Calculated properties

scalar-relativistic PBE0 run on two-atom system of uncharged Ti and Ga in free space, lowest-energy state found, with respect to the isolated atoms (remark: not checked against measurements) finished: V(r = 1.2 Å) = 39.98 eV, V(r = 1.3 Å) = 26.08 eV, V(r = 1.4 Å) = 17.20 eV, V(r = 1.5 Å) = 11.37 eV, V(r = 1.6 Å) = 7.360 eV, V(r = 1.8 Å) = 2.627 eV
scalar-relativistic Hartree-Fock run on two-atom system of uncharged Ca and Sn in free space, lowest-energy state found, with respect to the isolated atoms (remark: not checked against measurements) finished: V(r = 0.25 Å) = 10336.2 eV, V(r = 0.3 Å) = 6806.6 eV, V(r = 0.35 Å) = 4591.2 eV, V(r = 0.4 Å) = 3227.2 eV, V(r = 0.45 Å) = 2345.4 eV, V(r = 0.5 Å) = 1756.0 eV
scalar-relativistic MP2 run on two-atom system of uncharged Sr and Tl in free space, lowest-energy state found, with respect to the isolated atoms (remark: not checked against measurements) finished: V(r = 0.45 Å) = 5063.9 eV, V(r = 0.5 Å) = 3606.7 eV, V(r = 0.6 Å) = 1970.8 eV, V(r = 0.7 Å) = 1160.7 eV, V(r = 0.8 Å) = 705.0 eV, V(r = 0.9 Å) = 435.2 eV
scalar-relativistic ωB97M-V run on two-atom system of uncharged Si and Sn in free space, lowest-energy state found, with respect to the isolated atoms (remark: not checked against measurements; the basis may hold a barely bound electron too tightly) finished: V(r = 0.45 Å) = 1772.5 eV
scalar-relativistic ωB97M-V run on two-atom system of uncharged F and Ru in free space, lowest-energy state found, with respect to the isolated atoms (remark: not checked against measurements) finished: V(r = 1.1 Å) = 27.19 eV, V(r = 1.2 Å) = 14.64 eV, V(r = 1.3 Å) = 6.547 eV, V(r = 1.4 Å) = 1.600 eV, V(r = 1.5 Å) = -1.297 eV, V(r = 1.6 Å) = -2.912 eV
scalar-relativistic MP2 run on two-atom system of uncharged Sb and Tl in free space, lowest-energy state found, with respect to the isolated atoms (remark: not checked against measurements; lacks spin-orbit coupling, which matters here) finished: V(r = 1.2 Å) = 145.4 eV, V(r = 1.3 Å) = 93.35 eV, V(r = 1.4 Å) = 60.22 eV, V(r = 1.5 Å) = 38.88 eV, V(r = 1.6 Å) = 24.98 eV, V(r = 1.8 Å) = 9.842 eV
scalar-relativistic Hartree-Fock run on two-atom system of uncharged Sc and Pd in free space, lowest-energy state found, with respect to the isolated atoms (remark: not checked against measurements) finished: V(r = 2 Å) = 0.619 eV
scalar-relativistic r²SCAN run on two-atom system of uncharged Ni and Te in free space, lowest-energy state found, with respect to the isolated atoms (remark: not checked against measurements) finished: V(r = 2.2 Å) = -3.020 eV
scalar-relativistic LDA run on two-atom system of uncharged Cu and In in free space, lowest-energy state found, with respect to the isolated atoms (remark: not checked against measurements) finished: V(r = 0.7 Å) = 645.2 eV, V(r = 0.8 Å) = 393.9 eV, V(r = 0.9 Å) = 247.6 eV, V(r = 1 Å) = 156.7 eV, V(r = 1.1 Å) = 98.28 eV, V(r = 1.2 Å) = 61.38 eV
scalar-relativistic LDA run on two-atom system of uncharged Sn and I in free space, lowest-energy state found, with respect to the isolated atoms (remark: not checked against measurements) finished: V(r = 0.8 Å) = 751.0 eV, V(r = 0.9 Å) = 477.5 eV, V(r = 1 Å) = 303.0 eV, V(r = 1.1 Å) = 194.5 eV, V(r = 1.2 Å) = 127.1 eV, V(r = 1.3 Å) = 84.46 eV
scalar-relativistic LDA run on two-atom system of uncharged N and Pt in free space, lowest-energy state found, with respect to the isolated atoms (remark: not checked against measurements; lacks spin-orbit coupling, which matters here) finished: V(r = 1.4 Å) = -2.872 eV, V(r = 1.5 Å) = -4.921 eV
scalar-relativistic r²SCAN run on two-atom system of uncharged Ga and Hf in free space, lowest-energy state found, with respect to the isolated atoms (remark: not checked against measurements; lacks spin-orbit coupling, which matters here) finished: V(r = 1 Å) = 166.1 eV, V(r = 1.1 Å) = 105.1 eV, V(r = 1.2 Å) = 67.18 eV, V(r = 1.3 Å) = 43.30 eV, V(r = 1.4 Å) = 27.92 eV, V(r = 1.5 Å) = 17.99 eV
scalar-relativistic r²SCAN run on two-atom system of uncharged Zn and Ag in free space, lowest-energy state found, with respect to the isolated atoms (remark: not checked against measurements) finished: V(r = 1.3 Å) = 39.71 eV, V(r = 1.4 Å) = 24.89 eV, V(r = 1.5 Å) = 15.47 eV, V(r = 1.6 Å) = 9.460 eV, V(r = 1.8 Å) = 3.138 eV, V(r = 2 Å) = 0.590 eV
scalar-relativistic CCSD(T) run on an isolated pair of neutral Ne and Ga atoms, lowest electronic state found, relative to the separate atoms (remark: not checked against measurements) finished: V(r = 0.45 Å) = 843.0 eV, V(r = 0.5 Å) = 619.1 eV, V(r = 0.6 Å) = 355.3 eV, V(r = 0.8 Å) = 135.1 eV, V(r = 0.9 Å) = 81.37 eV, V(r = 1 Å) = 48.97 eV
scalar-relativistic r²SCAN run on two-atom system of uncharged Na and Fe in free space, lowest-energy state found, with respect to the isolated atoms (remark: not checked against measurements) finished: V(r = 0.45 Å) = 786.2 eV, V(r = 0.5 Å) = 569.6 eV, V(r = 0.6 Å) = 322.9 eV, V(r = 0.7 Å) = 198.8 eV, V(r = 0.8 Å) = 127.5 eV, V(r = 0.9 Å) = 81.55 eV
scalar-relativistic LDA run on an isolated pair of neutral Sb and Lu atoms, lowest electronic state found, relative to the separate atoms (remark: not checked against measurements) finished: V(r = 0.4 Å) = 7999.4 eV, V(r = 0.45 Å) = 5495.8 eV, V(r = 0.5 Å) = 3885.5 eV, V(r = 0.6 Å) = 2098.1 eV, V(r = 0.7 Å) = 1197.1 eV, V(r = 0.8 Å) = 702.1 eV